Computed values

rVV10 predicts that a neutral Zr-on-Hf antisite (site 1 of 2) in Hf2ZrTaS8 (space group P2/m) (24-atom cell, from the pure elements) has an energy of formation of 0.0 eV.
TASK predicts that LaAlTaNbO8 (space group P2) (remark: doubtful) has an average electron effective mass of 4.74 m₀.
HSE06 gives the Ag1 Al4 Ge2 Y1(10-10) surface (space group No. 166) (4.9 Å film) a DOS near EF (about ±0.2 eV) of 0.473 states/eV per atom.
PBEsol predicts that O substituting for N in La3ZnN (space group R-3c) (1 in 6) has a DOS near EF (about ±0.4 eV) of 0.734 states/eV per atom.
r²SCAN predicts that Ta-site Hf in O4 Ta1 V1 (space group No. 109) (1 in 6) has a total magnetic moment per cell of 11 μ_B and a maximum site-projected spin moment of 1.631 μ_B.
HSE06 predicts that the (100) surface of LaRu2Si2N (space group I4/mmm) (8.1 Å film) (remark: doubtful) has a DOS near EF (about ±0.2 eV) of 0.353 states/eV per atom.
HSE06 predicts that Ba5Se3STe (space group Cm) has a theoretical bandgap energy of 2.7 eV.
optPBE-vdW gives Ca1 Ni2 S12 Sr7 (space group No. 155) (remark: doubtful: it includes the strain energy of another functional's geometry) a formation energy of -1.7 eV/atom.
HSE06 gives the Cu1 Mo1 Ti2(110) surface (space group No. 123) (4.5 Å film) a DOS near EF (about ±0.2 eV) of 0.740 states/eV per atom.
r2SCAN+rVV10 predicts that a neutral Mg monovacancy in Mg1 S2 Sc1 (space group No. 166) (28-atom cell, from the pure elements) has an energy of formation of -0.2 eV.
PET-OMat-S (machine-learned potential) predicts that Ag4 Ba3 Sn2 (space group No. 12) has an atomic volume of 33 A^3/atom.
revTPSS predicts that SiO2 (silica) (space group No. 1) has a median ħω of optical transitions of 13.51 eV.
rVV10 predicts that a neutral S vacancy (site 1 of 5) in TiPt4S10 (space group P-3m1) (45-atom cell, from the pure elements) has an energy of formation of 2.0 eV.
PBEsol+SOC predicts that Al-site Ni in chalcopyrite copper aluminum diselenide (1 in 10) (remark: doubtful: the moment doesn't fit the electron count, so bands are partly filled on this k-mesh) has a total magnetic moment per cell of 2.704 μ_B, a maximum site-projected spin moment of 1.102 μ_B and a max. abs. orbital moment on a single atom of 0.110 μ_B.
PBEsol gives Cu1 Pd9 Pt2 (space group No. 123) a bulk elastic modulus of 216 GPa.
r2SCAN+D3(BJ)-ATM predicts that Hf4 In1 N3 (space group No. 194) has a DOS near EF (about ±0.4 eV) of 0.228 states/eV per atom.
PBEsol predicts that the (11-20) surface of Si3C (space group P-6m2) (8.5 Å film) has an E_vac − E_CBM of 4.6 eV.
r²SCAN predicts that a thin (11-20)-oriented layer of In1 N1 Zr2 (about 10 Å thick (on the ordered crystal's own axes), with Ga for the outermost In) has an E_vac − EF of 3.1 eV.
HSE06 predicts that the (11-20) surface of Mg2Zn3S4Te (space group R3m) (3.9 Å film) has a valence band maximum below the vacuum level of 6.5 eV.
LDA predicts that the Al4 As4 In1 P1(010) surface (space group No. 8) (8.1 Å film) (remark: doubtful: it includes the strain energy of another functional's geometry) has a specific surface energy of 0.9 J m-2.
r²SCAN gives the neutral Ag self-interstitial in Ag3 Br6 Cs1 (space group No. 1) (30-atom cell, from the pure elements) an energy of formation of -0.8 eV.
PBEsol predicts that Li2 Nb1 Se4 V1 (space group No. 187) has a unit-cell parameter a of 3.425 Å, a lattice constant c of 13.39 Å, a density ρ of 5.783 g/cm3, a mean nearest-neighbor separation of 2.565 Å and a minimum interatomic distance of 2.500 Å.
SevenNet-l3i5+D3(BJ) (machine-learned potential) gives BaAl2S4 (barium thioaluminate) (space group No. 125) a bulk elastic modulus of 34 GPa.
PET-OMat-S (machine-learned potential) predicts that Cs1 K1 Na2 Se2 (space group No. 99) has an atomic volume of 33 A^3/atom.
LDA gives the Hg2 Mg1 S3(010) surface (space group No. 44) (12.3 Å film) an E_vac − E_CBM of 5.1 eV.
revTPSS gives a neutral Ga vacancy in GaAl4BN6 (space group P3) (72-atom cell) a total magnetic moment per cell of 3 μ_B and a maximum site-projected spin moment of 0.486 μ_B.
B1WC gives Sc3VO6 (space group R-3) a theoretical HOMO-LUMO gap of 2.235 eV and a maximum site-projected spin moment of 1.808 μ_B.
HSE06 predicts that Si-site vanadium in Ag2 O4 Si1 Zn1 (space group No. 7) (1 in 4) has a theoretical largest energy gap near the Fermi level of 2.075 eV and a theoretical HOMO-LUMO gap of 0.000 eV.
HSE06 gives Hf2 In1 N1 (space group No. 166) a DOS near EF (about ±0.4 eV) of 0.312 states/eV per atom.
MACE-MPA-0 (machine-learned potential) predicts that a neutral Sc monovacancy (site 2 of 2) in Mg1 N4 Sc2 Sn1 (space group No. 25) (32-atom cell, from the pure elements) has an energy of formation of 7.8 eV.
r²SCAN gives the (001) facet of CoPSe (cobalt phosphoselenide) (space group No. 61) (5.5 Å film) a theoretical bandgap energy of 0.0 eV.
PBEsol gives Zn-site Ni in hexagonal zinc sulfide (1 in 18) a total magnetic moment per cell of 2 μ_B and a maximum site-projected spin moment of 1.160 μ_B.